Crystal & Symmetry & System & Theory & Specific surface energy [J/m^2] \\
\hline
Cd$_2$Sn$_2$As$_3$P & C2 & (40$\bar{1}$) facet & r2SCAN+rVV10 & 0.8 \\